Calculated properties

- monoclinic TiTa8Nb2 [C2/m, No. 12]: r²SCAN resistivity times mean free path along worst axis 10.4 ×10⁻¹⁶ Ω m²
- monoclinic V2Mn4Ga3C3 [C2/c, No. 15]: r²SCAN resistivity times mean free path along worst axis 54.7 ×10⁻¹⁶ Ω m²